First-principles data

r2SCAN + spin-orbit coupling run on Ag3SBr [Cmcm] finished: VB spin splitting = 0.00 meV, spin-splitting parameter α of the valence band = 0.00 eV Å, magnitude of the conduction-band spin splitting = 0.00 meV, linear spin-splitting coefficient of the conduction band = 0.00 eV Å
r2SCAN + spin-orbit coupling run on ZnSnSbP [I212121] finished: VB spin splitting = 14 meV, spin-splitting parameter α of the valence band = 1.7 eV Å, magnitude of the conduction-band spin splitting = 13 meV, linear spin-splitting coefficient of the conduction band = 1.6 eV Å